DFT results

According to DFT-HSE06, NaHgSe (C2/m) has a computed direct gap E_g,dir of 2.269 eV and a reciprocal of the direction-averaged inverse hole effective mass of 0.517 m_0.
At the DFT-HSE06 level, the (10-10) surface of SrCa2O3 (P-3m1) (9.0 Å film) shows a computed direct gap E_g,dir of 1.592 eV.
At the rev-vdW-DF2 level, an ultrathin sheet of YAsS4 (P-1) (1-layer slab) shows a computed direct gap E_g,dir of 1.524 eV.
In the lab, bulk La2Ti2O7 (P21) shows an optical gap of 4.0 eV. At the HISS level, a (110)-oriented surface of lanthanum dititanate (La2Ti2O7) (C2/m) (5.8 Å thick film) shows a computed direct gap E_g,dir of 5.792 eV.